Relaxed structures from a DFT study of C on As's site at the B core of the 90° Shockley partial in BAs (F-43m)

They can include metastable forms and reference structures, such as a clean host or a free molecule. Learned potentials proposed many of the starting structures, and made any amorphous part.

The defect in the dipole's cell (As287B288C, net moment 1 μB), relaxed in r2SCAN:
576
Lattice="16.5858 -16.6472 0.0114 18.557 16.6472 -0.0169 0 0 13.5337" pbc="T T T"
As 17.334 -14.205 0.024
B 19.248 -13.498 0.024
As 13.288 -11.436 0.021
As 19.159 -11.427 0.017
B 15.242 -10.736 0.02
B 21.079 -10.714 0.013
As 9.281 -8.665 0.026
As 15.205 -8.653 0.017
As 21.046 -8.659 0.01
B 17.165 -7.966 0.015
B 11.25 -7.938 0.018
As 17.181 -5.89 0.015
As 22.99 -5.925 0.005
As 11.261 -5.816 0.011
B 24.934 -5.264 0.02
B 7.262 -5.16 0.018
B 13.263 -5.166 0.014
B 19.145 -5.206 0.01
As 24.964 -3.212 0.03
As 7.193 -3.07 0.017
As 13.344 -3.083 0.011
As 19.223 -3.131 0.011
B 21.195 -2.452 0.002
B 3.214 -2.43 0.027
B 15.351 -2.413 0.013
As 15.533 -0.339 0.041
B 0.988 0.354 0.032
B 17.534 0.351 0.016
As 17.783 2.422 0.012
As 29.998 2.38 0.018
As 6.495 2.483 -0.001
As 12.087 2.583 0.006
B 25.823 3.018 0.037
B 19.776 3.117 0.009
B 31.94 3.132 0.012
B 14.018 3.187 0.002
As 25.848 5.139 0.02
As 14.081 5.233 0.006
As 19.886 5.193 0.008
B 16.022 5.905 0.005
B 21.87 5.877 0.011
B 27.84 5.855 0.01
As 10.253 7.972 -0.008
As 16.053 7.964 0.006
As 21.906 7.964 0.009
B 12.191 8.634 0.014
B 17.994 8.661 0.004
B 23.876 8.661 0.015
As 12.183 10.674 0.032
As 17.977 10.731 0.003
As 23.862 10.758 0.009
B 14.104 11.373 -0.004
B 19.914 11.433 0.004
As 19.837 13.509 0.002
B 15.941 14.18 -0.006
B 26.905 -2.583 0.109
As 2.991 -0.34 0.062
B 6.741 0.398 0.062
B 11.657 0.589 0.172
As 27.21 -0.588 0.41
B 10.03 0.706 0.594
As 29.49 -0.555 1.546
As 9.352 2.482 1.521
As 10.302 -2.893 1.643
B 7.375 5.947 1.645
As 14.411 -14.212 1.712
B 16.339 -13.5 1.714
As 16.241 -11.428 1.709
As 22.052 -11.414 1.696
B 12.257 -10.775 1.711
B 18.178 -10.733 1.707
As 12.236 -8.66 1.706
As 18.141 -8.661 1.704
As 23.939 -8.665 1.68
B 14.213 -7.963 1.71
B 20.084 -7.968 1.701
B 25.878 -8.009 1.695
B 8.292 -7.945 1.718
As 25.874 -5.98 1.705
As 14.229 -5.868 1.711
As 20.098 -5.903 1.701
As 8.291 -5.81 1.714
B 16.213 -5.193 1.708
B 22.047 -5.224 1.697
B 10.264 -5.055 1.689
As 22.112 -3.156 1.698
As 4.245 -3.101 1.721
As 16.291 -3.113 1.711
B 29.701 -2.582 1.697
B 24.063 -2.494 1.714
B 6.2 -2.365 1.743
B 18.281 -2.428 1.702
B 12.371 -2.345 1.666
As 18.47 -0.355 1.694
As 24.234 -0.409 1.683
B 20.476 0.341 1.669
B 33.233 0.349 1.685
B 14.603 0.366 1.744
As 3.652 2.449 1.707
As 14.878 2.435 1.708
As 20.74 2.41 1.691
B 28.872 2.987 1.706
B 16.849 3.121 1.704
B 22.778 3.077 1.694
B 5.539 3.173 1.695
B 11.181 3.29 1.683
As 28.828 5.126 1.699
As 16.958 5.194 1.699
As 22.858 5.17 1.699
As 11.204 5.296 1.69
B 24.86 5.841 1.72
B 13.139 5.927 1.697
B 18.922 5.889 1.699
As 13.157 7.965 1.705
As 18.963 7.966 1.698
As 24.879 7.965 1.708
B 15.087 8.653 1.698
B 20.922 8.664 1.699
As 15.072 10.709 1.698
As 20.91 10.747 1.698
B 16.992 11.418 1.694
B 22.864 11.461 1.701
As 16.919 13.486 1.688
B 18.83 14.199 1.692
As 18.62 16.291 1.698
B 27.804 -5.322 1.754
As 27.799 -3.294 1.799
As 12.581 -0.286 1.795
B 3.97 0.373 1.763
As 26.738 2.316 1.777
As 6.042 -0.276 1.852
B 26.191 0.285 1.938
As 32.28 -0.382 3.344
B 23.299 0.304 3.345
B 30.237 0.313 3.318
B 8.376 3.23 3.268
As 8.347 5.265 3.311
As 17.339 -14.204 3.404
B 19.25 -13.494 3.404
As 13.283 -11.444 3.399
As 19.158 -11.429 3.397
B 15.239 -10.741 3.399
B 21.08 -10.73 3.389
As 9.28 -8.672 3.404
As 15.205 -8.658 3.398
As 21.043 -8.673 3.389
B 17.164 -7.97 3.395
B 22.975 -7.991 3.375
B 11.248 -7.939 3.391
As 22.975 -5.95 3.386
As 17.182 -5.894 3.395
As 11.253 -5.813 3.38
B 24.915 -5.321 3.39
B 19.144 -5.206 3.392
B 7.318 -5.07 3.41
B 13.25 -5.148 3.401
As 24.928 -3.301 3.397
As 30.64 -3.209 3.408
As 13.3 -3.052 3.41
As 19.221 -3.134 3.39
As 7.322 -2.911 3.417
B 3.198 -2.435 3.404
B 15.33 -2.406 3.404
B 21.185 -2.449 3.386
B 9.574 -1.953 3.367
As 21.345 -0.372 3.371
As 2.98 -0.343 3.412
As 15.517 -0.334 3.435
B 1.001 0.356 3.39
B 17.541 0.352 3.403
As 11.967 2.422 3.379
As 17.789 2.423 3.392
As 23.712 2.364 3.415
As 29.967 2.387 3.378
As 6.506 2.504 3.395
B 13.937 3.111 3.392
B 19.785 3.115 3.386
B 31.928 3.121 3.379
As 25.843 5.133 3.436
As 14.046 5.189 3.39
As 19.891 5.195 3.387
B 27.839 5.846 3.399
B 16 5.88 3.389
B 21.878 5.882 3.389
B 10.257 5.96 3.375
As 16.042 7.948 3.388
As 10.253 7.985 3.386
As 21.915 7.976 3.388
B 12.195 8.634 3.4
B 17.985 8.651 3.388
B 23.893 8.685 3.395
As 12.189 10.667 3.421
As 17.97 10.724 3.386
As 23.893 10.803 3.391
B 14.101 11.382 3.396
B 19.907 11.426 3.387
As 19.829 13.502 3.382
B 15.938 14.181 3.378
B 26.825 -2.595 3.507
C 9.92 -0.381 3.545
B 11.428 0.248 3.461
B 25.813 3.011 3.478
B 7.022 0.492 3.648
As 26.513 -0.591 3.81
B 8.751 0.378 4.306
As 24.222 -0.566 4.929
As 9.23 2.454 4.929
B 33.223 0.348 5.047
B 7.381 5.936 5.024
As 14.396 -14.215 5.09
B 16.331 -13.506 5.093
As 16.236 -11.432 5.092
As 22.049 -11.407 5.083
B 12.282 -10.743 5.091
B 18.174 -10.738 5.089
As 18.136 -8.667 5.087
As 23.942 -8.667 5.061
As 12.252 -8.646 5.083
B 8.289 -7.956 5.096
B 14.222 -7.955 5.087
B 20.078 -7.977 5.08
B 25.876 -7.993 5.085
As 25.874 -5.961 5.095
As 14.238 -5.868 5.085
As 20.088 -5.916 5.082
As 8.291 -5.83 5.091
B 27.808 -5.308 5.123
B 16.22 -5.193 5.086
B 22.033 -5.247 5.076
B 10.273 -5.106 5.072
As 22.081 -3.197 5.077
As 4.221 -3.12 5.092
As 16.301 -3.116 5.086
As 10.312 -2.979 5.069
B 24.021 -2.58 5.073
B 29.66 -2.506 5.088
B 6.152 -2.373 5.088
B 12.344 -2.353 5.149
B 18.289 -2.428 5.081
As 18.479 -0.353 5.086
As 29.479 -0.411 5.056
As 5.84 -0.293 5.148
B 20.464 0.346 5.069
B 3.874 0.371 5.106
B 14.54 0.372 5.131
As 14.87 2.433 5.086
As 20.726 2.416 5.082
As 3.648 2.455 5.082
B 16.848 3.118 5.08
B 22.746 3.098 5.084
B 28.954 3.091 5.098
B 5.539 3.192 5.081
B 11.13 3.186 5.061
As 11.181 5.235 5.064
As 16.957 5.192 5.08
As 22.847 5.183 5.085
As 28.879 5.18 5.086
B 13.12 5.9 5.081
B 18.923 5.885 5.079
B 24.845 5.862 5.103
As 13.148 7.948 5.087
As 18.962 7.962 5.079
As 24.873 7.971 5.09
B 15.084 8.637 5.079
B 20.921 8.656 5.08
As 15.074 10.692 5.078
As 20.905 10.739 5.077
B 16.992 11.416 5.076
B 22.855 11.447 5.08
As 16.923 13.49 5.072
B 18.837 14.2 5.073
As 18.634 16.292 5.059
As 27.797 -3.275 5.16
As 12.438 -0.27 5.232
As 26.986 2.35 5.166
B 27.528 0.308 5.326
As 8.687 -0.289 6.435
B 8.359 3.229 6.644
B 9.14 -2.335 6.695
As 21.423 -0.381 6.727
As 32.357 -0.374 6.749
B 23.477 0.305 6.7
B 30.413 0.307 6.717
As 23.751 2.373 6.745
As 8.331 5.262 6.708
B 10.252 5.944 6.748
As 17.334 -14.205 6.787
B 19.248 -13.498 6.784
As 13.288 -11.437 6.785
As 19.159 -11.427 6.779
B 15.242 -10.736 6.785
B 21.078 -10.713 6.77
As 9.282 -8.671 6.788
As 15.205 -8.654 6.782
As 21.046 -8.658 6.771
B 11.256 -7.956 6.773
B 17.165 -7.967 6.78
B 22.982 -7.973 6.755
As 17.181 -5.891 6.779
As 22.989 -5.924 6.768
As 11.272 -5.846 6.758
B 24.933 -5.263 6.785
B 7.257 -5.169 6.784
B 13.268 -5.175 6.781
B 19.145 -5.206 6.775
As 24.964 -3.211 6.796
As 30.642 -3.224 6.763
As 7.191 -3.082 6.776
As 13.354 -3.091 6.787
As 19.224 -3.131 6.775
B 21.195 -2.453 6.767
B 3.213 -2.429 6.793
B 15.359 -2.417 6.78
As 3.004 -0.339 6.819
As 15.553 -0.342 6.78
B 17.545 0.35 6.765
B 0.996 0.355 6.792
B 6.754 0.391 6.83
As 17.786 2.421 6.772
As 29.998 2.38 6.784
As 6.5 2.478 6.768
As 12.065 2.549 6.786
B 25.822 3.017 6.803
B 19.777 3.116 6.772
B 31.94 3.132 6.778
B 13.999 3.175 6.775
As 25.848 5.137 6.785
As 14.076 5.225 6.774
As 19.886 5.192 6.773
B 16.018 5.902 6.772
B 21.87 5.876 6.777
B 27.84 5.851 6.775
As 10.252 7.973 6.759
As 16.052 7.962 6.773
As 21.904 7.962 6.775
B 12.191 8.635 6.78
B 17.993 8.66 6.771
B 23.874 8.657 6.781
As 12.183 10.675 6.798
As 17.976 10.731 6.769
As 23.859 10.753 6.774
B 14.104 11.373 6.763
B 19.913 11.433 6.77
As 19.837 13.51 6.77
B 15.941 14.18 6.761
B 26.905 -2.583 6.875
B 11.6 0.563 7.059
As 27.21 -0.587 7.177
B 9.957 0.555 7.77
As 29.49 -0.554 8.313
As 9.332 2.532 8.289
As 23.936 -8.658 8.441
B 10.284 -5.126 8.428
As 10.309 -3.015 8.374
As 24.232 -0.409 8.45
B 20.479 0.34 8.432
B 33.234 0.35 8.45
B 5.521 3.192 8.446
B 11.18 3.304 8.445
B 7.369 5.957 8.4
As 14.411 -14.21 8.478
B 16.339 -13.5 8.479
As 16.241 -11.427 8.475
As 22.045 -11.402 8.454
B 12.258 -10.777 8.477
B 18.178 -10.732 8.472
As 12.238 -8.665 8.472
As 18.141 -8.661 8.47
B 8.291 -7.96 8.482
B 14.215 -7.968 8.477
B 20.084 -7.968 8.465
B 25.876 -8.005 8.46
As 25.874 -5.977 8.471
As 14.233 -5.876 8.477
As 20.097 -5.903 8.467
As 8.292 -5.836 8.471
B 27.804 -5.321 8.521
B 16.216 -5.195 8.474
B 22.047 -5.225 8.463
As 22.111 -3.156 8.464
As 4.243 -3.103 8.487
As 16.3 -3.115 8.476
B 29.701 -2.581 8.464
B 24.063 -2.494 8.481
B 6.2 -2.368 8.499
B 12.392 -2.356 8.455
B 18.287 -2.43 8.468
As 18.476 -0.356 8.453
As 12.731 -0.285 8.526
B 3.965 0.374 8.527
B 14.694 0.364 8.49
As 26.737 2.315 8.544
As 14.901 2.44 8.466
As 20.741 2.409 8.456
As 3.644 2.452 8.469
B 28.872 2.986 8.473
B 16.863 3.125 8.467
B 22.777 3.075 8.459
As 28.828 5.125 8.465
As 16.965 5.197 8.464
As 22.857 5.168 8.465
As 11.206 5.307 8.455
B 24.858 5.836 8.486
B 13.143 5.935 8.463
B 18.926 5.891 8.464
As 13.16 7.971 8.471
As 18.965 7.967 8.464
As 24.877 7.957 8.473
B 15.09 8.656 8.464
B 20.923 8.663 8.465
As 15.073 10.711 8.464
As 20.91 10.747 8.464
B 16.993 11.419 8.461
B 22.863 11.457 8.467
As 16.92 13.487 8.455
B 18.83 14.2 8.459
As 18.623 16.292 8.46
As 27.799 -3.293 8.565
As 6.03 -0.27 8.617
B 26.19 0.284 8.705
As 9.857 -0.243 9.786
B 8.349 3.277 10.001
B 22.974 -7.991 10.142
As 11.26 -5.831 10.148
B 9.409 -2.299 10.07
As 21.342 -0.373 10.14
As 32.281 -0.381 10.11
B 23.297 0.304 10.113
B 30.237 0.313 10.085
As 29.967 2.388 10.146
As 12.032 2.485 10.13
B 31.928 3.122 10.147
As 8.334 5.296 10.074
B 10.252 5.97 10.137
As 19.829 13.503 10.149
B 15.938 14.182 10.144
As 17.336 -14.203 10.17
B 19.246 -13.492 10.17
As 13.283 -11.442 10.169
As 19.156 -11.427 10.164
B 15.24 -10.742 10.167
B 21.077 -10.725 10.155
As 9.28 -8.677 10.172
As 15.205 -8.66 10.166
As 21.042 -8.67 10.156
B 17.165 -7.97 10.163
B 11.251 -7.948 10.162
As 17.182 -5.894 10.164
As 22.975 -5.949 10.153
B 24.915 -5.32 10.158
B 13.256 -5.16 10.169
B 19.145 -5.207 10.16
B 7.31 -5.107 10.171
As 24.927 -3.3 10.164
As 30.641 -3.208 10.175
As 13.317 -3.066 10.175
As 19.223 -3.133 10.159
As 7.299 -2.971 10.165
B 3.198 -2.434 10.17
B 15.347 -2.409 10.172
B 21.186 -2.449 10.154
As 2.972 -0.342 10.177
As 15.564 -0.336 10.199
B 0.996 0.357 10.156
B 11.797 0.401 10.196
B 17.567 0.351 10.173
As 17.8 2.424 10.157
As 23.711 2.363 10.182
As 6.468 2.558 10.151
B 25.812 3.01 10.246
B 13.98 3.144 10.154
B 19.79 3.115 10.152
As 25.842 5.13 10.204
As 14.066 5.209 10.153
As 19.894 5.195 10.154
B 27.839 5.843 10.167
B 16.013 5.891 10.155
B 21.878 5.879 10.155
As 10.252 7.993 10.151
As 16.048 7.955 10.154
As 21.914 7.973 10.155
B 12.195 8.638 10.166
B 17.989 8.655 10.155
B 23.89 8.675 10.161
As 12.189 10.669 10.187
As 17.972 10.727 10.153
As 23.887 10.787 10.155
B 14.102 11.384 10.163
B 19.908 11.428 10.153
B 26.825 -2.594 10.274
B 6.909 0.561 10.431
As 26.512 -0.591 10.577
B 8.554 0.557 11.114
As 24.221 -0.566 11.698
As 9.191 2.519 11.675
As 23.941 -8.663 11.833
B 22.033 -5.248 11.845
B 10.277 -5.114 11.846
As 22.081 -3.197 11.846
As 10.3 -2.997 11.821
B 24.021 -2.58 11.841
As 29.48 -0.411 11.823
B 20.463 0.346 11.843
B 33.222 0.348 11.815
B 16.862 3.122 11.847
B 11.133 3.185 11.811
As 11.177 5.241 11.822
As 16.964 5.196 11.847
B 7.377 5.942 11.797
B 13.123 5.902 11.844
B 18.927 5.887 11.846
As 18.965 7.964 11.846
B 15.085 8.639 11.846
B 20.923 8.657 11.848
As 15.074 10.693 11.845
As 20.906 10.74 11.845
B 16.992 11.417 11.843
B 22.858 11.445 11.846
As 16.923 13.49 11.838
B 18.836 14.2 11.84
As 18.632 16.292 11.827
As 14.396 -14.215 11.858
B 16.331 -13.506 11.863
As 16.236 -11.432 11.861
As 22.042 -11.394 11.856
B 12.28 -10.74 11.863
B 18.174 -10.738 11.858
As 18.136 -8.667 11.856
As 12.25 -8.64 11.858
B 8.29 -7.96 11.864
B 14.222 -7.956 11.857
B 20.078 -7.978 11.85
B 25.876 -7.991 11.853
As 25.874 -5.96 11.863
As 14.237 -5.87 11.857
As 20.088 -5.917 11.852
As 8.292 -5.837 11.861
B 27.809 -5.307 11.89
B 16.219 -5.192 11.856
As 27.797 -3.275 11.927
As 4.225 -3.121 11.856
As 16.304 -3.115 11.858
B 29.66 -2.506 11.855
B 6.162 -2.368 11.855
B 18.291 -2.427 11.852
B 12.35 -2.347 11.885
As 18.478 -0.353 11.865
As 5.794 -0.285 11.924
B 3.843 0.371 11.883
B 14.594 0.371 11.899
As 14.893 2.441 11.851
As 20.726 2.417 11.852
As 26.986 2.351 11.933
As 3.639 2.459 11.853
B 22.746 3.098 11.853
B 28.954 3.091 11.866
B 5.524 3.21 11.852
As 22.846 5.182 11.853
As 28.879 5.181 11.855
B 24.845 5.861 11.871
As 13.148 7.95 11.853
As 24.873 7.969 11.858
As 12.541 -0.26 11.966
B 27.528 0.308 12.092
As 8.649 -0.28 13.103
B 8.356 3.232 13.422
B 22.983 -7.975 13.529
As 30.642 -3.225 13.53
B 9.149 -2.312 13.452
As 21.423 -0.381 13.498
As 32.357 -0.375 13.517
B 23.478 0.306 13.469
B 30.413 0.307 13.485
As 23.751 2.374 13.514
As 8.333 5.265 13.485
B 10.254 5.941 13.516
